Simulation summary

Task: estimate the r²SCAN+rVV10 result for a-SiO2-Al2O3-TiO2 (17.8 mol% TiO2 and 11.1 mol% Al2O3, balance SiO2) (remark: a learned potential made the glass).
Answer: Cahill-Pohl minimum thermal conductivity at 300 K 1.1 W/(m K), Cahill-Pohl minimum thermal conductivity at high temperature 1.3 W/(m K), longitudinal speed of sound 6.08 km/s and transverse speed of sound 3.54 km/s